Relaxed structures from a DFT study of S on Pt's site at the intrinsic stacking fault on (111) in Pt (Fm-3m)

They can include metastable forms and reference structures, such as a clean host or a free molecule. Learned potentials proposed many of the starting structures, and made any amorphous part.

A guest at one site (Pt131S), relaxed in r2SCAN with the slip held:
132
Lattice="8.3613 -4.8274 0 0 9.6548 0 0 0 25.1164" pbc="T T T"
Pt 5.572 -3.217 2.229
Pt 1.395 -0.802 2.231
Pt 4.179 -0.802 2.231
Pt 6.964 -0.801 2.227
Pt 0 1.611 2.237
Pt 2.787 1.609 2.248
Pt 5.574 1.611 2.237
Pt 1.395 4.017 2.241
Pt 4.179 4.017 2.241
Pt 6.971 4.027 2.227
Pt 0.003 6.438 2.229
Pt 2.787 6.429 2.223
Pt 6.956 -4.014 4.508
Pt 5.57 -1.601 4.504
Pt 8.35 -1.601 4.503
Pt 1.387 0.811 4.52
Pt 4.187 0.811 4.52
Pt 6.979 0.813 4.508
Pt 2.787 3.203 4.541
Pt 5.585 3.226 4.503
Pt 1.398 5.619 4.508
Pt 4.176 5.619 4.508
Pt 2.787 8.026 4.481
Pt 0.004 8.054 4.504
Pt 2.787 0.002 6.749
Pt 8.352 -4.81 6.775
Pt 4.177 -2.407 6.761
Pt 6.971 -2.403 6.772
Pt 5.583 0.018 6.775
Pt 1.417 2.392 6.829
Pt 4.157 2.392 6.829
Pt 6.964 2.425 6.772
Pt 0.022 4.824 6.79
Pt 2.787 4.803 6.795
Pt 5.552 4.824 6.79
Pt 1.398 7.248 6.761
Pt 5.542 -3.147 9.034
Pt 8.327 -3.15 9.034
Pt 1.385 -0.742 9.042
Pt 4.189 -0.742 9.042
Pt 6.981 -0.746 9.04
Pt 5.608 1.678 9.034
Pt 1.413 4.029 9.049
Pt 4.162 4.029 9.049
Pt 6.954 4.081 9.04
Pt 0.032 6.508 9.034
Pt 2.787 6.462 9.034
S 2.787 1.05 9.6
Pt 6.975 0.796 11.342
Pt 0.011 3.226 11.338
Pt 5.563 3.226 11.338
Pt 1.384 5.632 11.342
Pt 4.19 5.632 11.342
Pt 6.961 5.624 11.342
Pt 5.595 -1.63 11.351
Pt 1.36 0.819 11.406
Pt 4.214 0.819 11.406
Pt 8.341 3.198 11.351
Pt 2.787 3.286 11.354
Pt 2.787 7.992 11.386
Pt 5.572 -3.218 13.685
Pt 8.352 -3.212 13.686
Pt 4.176 -0.813 13.707
Pt 6.959 -0.801 13.683
Pt 2.787 1.617 13.721
Pt 5.584 1.615 13.686
Pt 1.386 4.022 13.694
Pt 4.188 4.022 13.694
Pt 6.977 4.027 13.683
Pt 0.002 6.437 13.685
Pt 2.787 6.427 13.701
Pt 1.398 8.842 13.707
Pt 2.787 -1.606 16.002
Pt 5.576 -1.61 15.992
Pt 8.359 -1.609 15.988
Pt 1.388 0.806 15.997
Pt 4.187 0.806 15.997
Pt 6.972 0.802 15.989
Pt 2.787 3.22 15.996
Pt 5.576 3.218 15.988
Pt 8.359 3.217 15.992
Pt 1.393 5.632 15.991
Pt 4.182 5.632 15.991
Pt 6.964 5.63 15.989
Pt 4.181 -2.414 18.257
Pt 6.971 -2.414 18.253
Pt 2.787 0.002 18.261
Pt 5.575 -0.001 18.258
Pt 1.394 2.414 18.259
Pt 4.18 2.414 18.259
Pt 6.965 2.414 18.253
Pt 0.001 4.828 18.257
Pt 2.787 4.828 18.257
Pt 5.573 4.828 18.257
Pt 8.36 4.826 18.258
Pt 1.393 7.241 18.257
Pt 5.575 -3.218 20.523
Pt 1.393 -0.804 20.529
Pt 4.182 -0.804 20.529
Pt 6.97 -0.806 20.525
Pt 0.001 1.608 20.527
Pt 2.787 1.608 20.533
Pt 5.574 1.608 20.527
Pt 1.395 4.023 20.529
Pt 4.179 4.023 20.529
Pt 6.965 4.022 20.525
Pt 0 6.437 20.523
Pt 2.787 6.439 20.526
Pt 2.787 -1.607 22.801
Pt 5.576 -1.61 22.798
Pt 1.392 0.804 22.808
Pt 4.182 0.804 22.808
Pt 6.969 0.803 22.798
Pt 0.001 3.217 22.802
Pt 2.787 3.219 22.808
Pt 5.573 3.217 22.802
Pt 8.359 3.218 22.798
Pt 1.394 5.633 22.8
Pt 4.18 5.633 22.8
Pt 6.967 5.631 22.798
Pt 4.182 -2.412 25.071
Pt 6.97 -2.416 25.073
Pt 2.787 0.002 25.079
Pt 5.577 -0.001 25.076
Pt 1.395 2.414 25.082
Pt 4.179 2.414 25.082
Pt 6.966 2.411 25.073
Pt 0.003 4.827 25.073
Pt 2.787 4.828 25.08
Pt 5.572 4.827 25.073
Pt 8.359 4.827 25.076
Pt 1.392 7.243 25.071

A guest at one site (Pt131S), relaxed in r2SCAN with the slip held:
132
Lattice="8.3613 -4.8274 0 0 9.6548 0 0 0 25.1164" pbc="T T T"
Pt 5.568 -3.214 2.241
Pt 1.394 -0.805 2.229
Pt 4.179 -0.805 2.24
Pt 6.969 -0.806 2.24
Pt 0 1.61 2.229
Pt 2.794 1.613 2.241
Pt 5.575 1.611 2.24
Pt 1.392 4.022 2.24
Pt 4.183 4.022 2.24
Pt 6.967 4.023 2.229
Pt 0 6.429 2.241
Pt 2.787 6.439 2.24
Pt 6.9 -3.984 4.514
Pt 2.796 -1.614 4.53
Pt 5.562 -1.594 4.528
Pt 1.461 0.844 4.514
Pt 4.2 0.807 4.528
Pt 6.96 0.787 4.528
Pt 0 3.228 4.53
Pt 2.799 3.234 4.528
Pt 5.565 3.213 4.53
Pt 1.401 5.614 4.528
Pt 4.161 5.634 4.528
Pt 0 7.968 4.514
S 0 0 6.032
Pt 4.186 -2.417 6.809
Pt 6.974 -2.412 6.821
Pt 2.785 -0.007 6.821
Pt 5.574 0 6.808
Pt 1.387 2.415 6.821
Pt 4.176 2.411 6.809
Pt 6.963 2.419 6.821
Pt 0 4.833 6.809
Pt 2.787 4.827 6.808
Pt 5.576 4.821 6.821
Pt 1.398 7.246 6.821
Pt 1.369 -0.791 9.036
Pt 0 1.581 9.036
Pt 6.992 4.037 9.036
Pt 5.584 -3.224 9.066
Pt 4.17 -0.802 9.071
Pt 6.971 -0.815 9.071
Pt 2.778 1.604 9.066
Pt 5.582 1.617 9.071
Pt 1.391 4.012 9.071
Pt 4.191 4.026 9.071
Pt 0 6.447 9.066
Pt 2.779 6.444 9.071
Pt 6.973 -4.026 11.342
Pt 1.388 0.802 11.342
Pt 0 8.052 11.342
Pt 2.808 -1.621 11.376
Pt 5.583 -1.61 11.363
Pt 4.175 0.798 11.363
Pt 6.964 0.813 11.363
Pt 0 3.242 11.376
Pt 2.778 3.217 11.363
Pt 5.554 3.206 11.376
Pt 1.397 5.64 11.363
Pt 4.186 5.625 11.363
Pt 5.575 -3.219 13.688
Pt 1.391 -0.803 13.68
Pt 4.18 -0.805 13.698
Pt 6.968 -0.805 13.698
Pt 0 1.607 13.68
Pt 2.786 1.608 13.688
Pt 5.574 1.61 13.698
Pt 1.393 4.022 13.698
Pt 4.182 4.023 13.698
Pt 6.97 4.024 13.68
Pt 0 6.438 13.688
Pt 2.787 6.437 13.698
Pt 6.968 -4.023 15.984
Pt 2.783 -1.607 15.989
Pt 5.572 -1.609 15.99
Pt 1.393 0.804 15.984
Pt 4.182 0.807 15.99
Pt 6.969 0.803 15.99
Pt 0 3.214 15.989
Pt 2.789 3.218 15.99
Pt 5.578 3.22 15.989
Pt 1.392 5.63 15.99
Pt 4.18 5.634 15.99
Pt 0 8.046 15.984
Pt 0 0 18.25
Pt 4.179 -2.413 18.254
Pt 6.967 -2.414 18.252
Pt 2.787 0.001 18.252
Pt 5.574 0 18.256
Pt 1.394 2.413 18.252
Pt 4.182 2.415 18.254
Pt 6.969 2.413 18.252
Pt 0 4.826 18.254
Pt 2.787 4.827 18.256
Pt 5.574 4.828 18.252
Pt 1.393 7.241 18.252
Pt 5.573 -3.217 20.523
Pt 1.393 -0.804 20.519
Pt 4.18 -0.804 20.525
Pt 6.967 -0.805 20.525
Pt 0 1.609 20.519
Pt 2.789 1.61 20.523
Pt 5.575 1.609 20.525
Pt 1.394 4.022 20.525
Pt 4.181 4.024 20.525
Pt 6.968 4.023 20.519
Pt 0 6.435 20.523
Pt 2.786 6.436 20.525
Pt 6.967 -4.022 22.797
Pt 2.779 -1.604 22.794
Pt 5.571 -1.609 22.802
Pt 1.395 0.805 22.797
Pt 4.183 0.807 22.802
Pt 6.969 0.801 22.802
Pt 0 3.209 22.794
Pt 2.791 3.219 22.802
Pt 5.583 3.223 22.794
Pt 1.392 5.629 22.802
Pt 4.178 5.635 22.802
Pt 0 8.045 22.797
Pt 4.166 -2.405 25.069
Pt 6.96 -2.415 25.075
Pt 0 0 25.07
Pt 2.79 0.008 25.075
Pt 5.574 0 25.081
Pt 1.402 2.412 25.075
Pt 4.195 2.422 25.069
Pt 6.973 2.407 25.075
Pt 0 4.81 25.069
Pt 2.787 4.827 25.081
Pt 5.571 4.835 25.075
Pt 1.388 7.235 25.075

A guest at one site (Pt131S), relaxed in r2SCAN with the slip held:
132
Lattice="8.3613 -4.8274 0 0 9.6548 0 0 0 25.1164" pbc="T T T"
S 2.787 1.609 1.485
Pt 5.574 -3.218 2.256
Pt 1.387 -0.8 2.27
Pt 4.187 -0.8 2.27
Pt 6.974 -0.808 2.257
Pt 0.001 1.601 2.27
Pt 5.574 1.601 2.27
Pt 1.401 4.026 2.27
Pt 4.174 4.026 2.27
Pt 6.961 4.019 2.257
Pt 0 6.437 2.256
Pt 2.787 6.444 2.257
Pt 6.978 -4.019 4.53
Pt 2.787 -1.6 4.525
Pt 5.566 -1.602 4.53
Pt 1.415 0.817 4.499
Pt 4.16 0.817 4.499
Pt 6.957 0.809 4.53
Pt 0.008 3.213 4.525
Pt 2.787 3.194 4.499
Pt 5.566 3.213 4.525
Pt 1.395 5.621 4.53
Pt 4.179 5.621 4.53
Pt 0.009 8.053 4.53
Pt 4.181 -2.412 6.797
Pt 6.969 -2.414 6.797
Pt 2.787 0.004 6.779
Pt 5.583 -0.005 6.808
Pt 1.397 2.412 6.779
Pt 4.177 2.412 6.779
Pt 6.966 2.413 6.797
Pt 0.001 4.827 6.797
Pt 2.787 4.838 6.808
Pt 5.573 4.827 6.797
Pt 8.353 4.822 6.808
Pt 1.394 7.243 6.797
Pt 5.574 -3.218 9.064
Pt 1.394 -0.802 9.059
Pt 4.18 -0.802 9.059
Pt 6.972 -0.807 9.068
Pt 0.003 1.608 9.059
Pt 2.787 1.609 9.05
Pt 5.572 1.608 9.059
Pt 1.395 4.021 9.059
Pt 4.179 4.021 9.059
Pt 6.964 4.02 9.068
Pt 0 6.437 9.064
Pt 2.787 6.441 9.068
Pt 6.968 -4.022 11.361
Pt 5.573 -1.609 11.361
Pt 8.358 -1.608 11.355
Pt 1.394 0.805 11.356
Pt 4.181 0.805 11.356
Pt 6.967 0.806 11.361
Pt 2.787 3.218 11.356
Pt 5.577 3.22 11.355
Pt 1.393 5.631 11.361
Pt 4.181 5.631 11.361
Pt 0.001 8.046 11.361
Pt 2.787 8.042 11.355
Pt 5.574 -3.218 13.69
Pt 1.395 -0.805 13.685
Pt 4.179 -0.805 13.685
Pt 6.966 -0.803 13.689
Pt 0 1.61 13.685
Pt 2.787 1.609 13.686
Pt 5.574 1.61 13.685
Pt 1.392 4.022 13.685
Pt 4.182 4.022 13.685
Pt 6.97 4.024 13.689
Pt 0 6.437 13.69
Pt 2.787 6.434 13.689
Pt 6.969 -4.021 15.986
Pt 5.572 -1.609 15.986
Pt 8.359 -1.608 15.984
Pt 1.395 0.805 15.98
Pt 4.18 0.805 15.98
Pt 6.966 0.807 15.986
Pt 2.787 3.217 15.98
Pt 5.576 3.22 15.984
Pt 1.392 5.63 15.986
Pt 4.182 5.63 15.986
Pt 0.003 8.046 15.986
Pt 2.787 8.043 15.984
Pt 0.008 0.005 18.244
Pt 2.787 -0.001 18.247
Pt 5.566 0.005 18.244
Pt 1.392 2.414 18.247
Pt 4.182 2.414 18.247
Pt 2.787 4.818 18.244
Pt 6.965 -2.411 18.251
Pt 8.358 0.001 18.251
Pt 6.97 2.416 18.251
Pt 5.578 4.828 18.251
Pt 1.395 7.238 18.251
Pt 4.179 7.238 18.251
Pt 5.574 -3.218 20.526
Pt 8.359 -3.211 20.521
Pt 4.176 -0.81 20.521
Pt 6.954 -0.797 20.514
Pt 2.787 1.609 20.517
Pt 5.577 1.616 20.521
Pt 1.386 4.021 20.521
Pt 4.188 4.021 20.521
Pt 6.981 4.031 20.514
Pt 0 6.437 20.526
Pt 2.787 6.421 20.514
Pt 1.398 8.845 20.521
Pt 6.969 -4.024 22.801
Pt 5.575 -1.607 22.801
Pt 8.357 -1.607 22.803
Pt 1.393 0.804 22.794
Pt 4.181 0.804 22.794
Pt 6.966 0.803 22.801
Pt 2.787 3.219 22.794
Pt 5.579 3.221 22.803
Pt 1.396 5.631 22.801
Pt 4.179 5.631 22.801
Pt 0 8.048 22.801
Pt 2.787 8.04 22.803
Pt 6.949 -2.412 25.088
Pt 2.787 -0.078 25.078
Pt 5.584 -0.005 25.091
Pt 8.35 0.015 25.088
Pt 6.987 2.416 25.088
Pt 1.326 2.453 25.078
Pt 4.248 2.453 25.078
Pt 2.787 4.838 25.091
Pt 5.585 4.843 25.088
Pt 8.352 4.822 25.091
Pt 1.386 7.224 25.088
Pt 4.188 7.224 25.088

A guest at one site (Pt131S), relaxed in r2SCAN with the slip held:
132
Lattice="8.3613 -4.8274 0 0 9.6548 0 0 0 25.1164" pbc="T T T"
Pt 5.583 -3.223 2.245
Pt 1.373 -0.792 2.22
Pt 0 1.585 2.22
Pt 2.779 1.604 2.245
Pt 6.989 4.035 2.22
Pt 0 6.446 2.245
Pt 4.171 -0.801 2.251
Pt 6.97 -0.815 2.251
Pt 5.582 1.616 2.251
Pt 1.392 4.012 2.251
Pt 4.191 4.026 2.251
Pt 2.779 6.443 2.251
Pt 6.97 -4.024 4.503
Pt 2.796 -1.614 4.533
Pt 5.575 -1.61 4.523
Pt 1.391 0.803 4.503
Pt 4.18 0.804 4.523
Pt 6.968 0.806 4.523
Pt 0 3.229 4.533
Pt 2.786 3.218 4.523
Pt 5.565 3.213 4.533
Pt 1.393 5.633 4.523
Pt 4.182 5.632 4.523
Pt 0 8.049 4.503
Pt 4.184 -2.415 6.8
Pt 6.968 -2.416 6.789
Pt 0 0 6.776
Pt 2.785 0 6.789
Pt 5.574 0 6.796
Pt 1.393 2.411 6.789
Pt 4.178 2.412 6.8
Pt 6.969 2.416 6.789
Pt 0 4.831 6.8
Pt 2.787 4.827 6.796
Pt 5.577 4.828 6.789
Pt 1.392 7.243 6.789
Pt 5.573 -3.218 9.056
Pt 1.393 -0.804 9.051
Pt 4.179 -0.803 9.06
Pt 6.967 -0.807 9.06
Pt 0 1.608 9.051
Pt 2.788 1.61 9.056
Pt 5.577 1.61 9.06
Pt 1.394 4.02 9.06
Pt 4.182 4.025 9.06
Pt 6.969 4.023 9.051
Pt 0 6.435 9.056
Pt 2.784 6.437 9.06
Pt 6.967 -4.022 11.348
Pt 1.394 0.805 11.348
Pt 0 8.045 11.348
Pt 2.788 -1.61 11.354
Pt 5.574 -1.609 11.357
Pt 4.181 0.804 11.357
Pt 6.967 0.805 11.357
Pt 0 3.22 11.354
Pt 2.787 3.218 11.357
Pt 5.573 3.217 11.354
Pt 1.394 5.632 11.357
Pt 4.181 5.632 11.357
Pt 5.572 -3.217 13.683
Pt 1.393 -0.804 13.675
Pt 4.18 -0.803 13.686
Pt 6.967 -0.806 13.686
Pt 0 1.609 13.675
Pt 2.789 1.61 13.683
Pt 5.575 1.609 13.686
Pt 1.394 4.022 13.686
Pt 4.181 4.024 13.686
Pt 6.968 4.023 13.675
Pt 0 6.435 13.683
Pt 2.786 6.436 13.686
Pt 6.967 -4.022 15.977
Pt 2.777 -1.603 15.975
Pt 5.569 -1.608 15.983
Pt 1.394 0.805 15.977
Pt 4.184 0.808 15.983
Pt 6.969 0.8 15.983
Pt 0 3.206 15.975
Pt 2.792 3.219 15.983
Pt 5.585 3.224 15.975
Pt 1.392 5.627 15.983
Pt 4.178 5.636 15.983
Pt 0 8.045 15.977
Pt 4.167 -2.406 18.239
Pt 6.96 -2.415 18.246
Pt 0 0 18.241
Pt 2.79 0.007 18.246
Pt 1.401 2.412 18.246
Pt 4.194 2.422 18.239
Pt 6.973 2.408 18.246
Pt 0 4.812 18.239
Pt 5.571 4.835 18.246
Pt 1.389 7.235 18.246
Pt 5.574 0 18.251
Pt 2.787 4.827 18.251
Pt 5.57 -3.216 20.524
Pt 1.394 -0.805 20.513
Pt 4.18 -0.807 20.521
Pt 6.97 -0.804 20.521
Pt 0 1.61 20.513
Pt 2.791 1.612 20.524
Pt 5.573 1.611 20.521
Pt 1.391 4.023 20.521
Pt 4.182 4.021 20.521
Pt 6.967 4.022 20.513
Pt 0 6.432 20.524
Pt 2.788 6.438 20.521
Pt 6.901 -3.984 22.799
Pt 2.797 -1.615 22.811
Pt 5.563 -1.594 22.809
Pt 1.46 0.843 22.799
Pt 4.199 0.806 22.809
Pt 6.96 0.788 22.809
Pt 0 3.23 22.811
Pt 2.798 3.233 22.809
Pt 5.564 3.213 22.811
Pt 1.401 5.615 22.809
Pt 4.162 5.634 22.809
Pt 0 7.969 22.799
S 0 0 24.322
Pt 4.188 -2.418 25.095
Pt 6.975 -2.41 25.108
Pt 2.786 -0.008 25.108
Pt 5.574 0 25.093
Pt 1.386 2.417 25.108
Pt 4.173 2.409 25.095
Pt 6.961 2.419 25.108
Pt 0 4.836 25.095
Pt 2.787 4.827 25.093
Pt 5.575 4.819 25.108
Pt 1.4 7.246 25.108
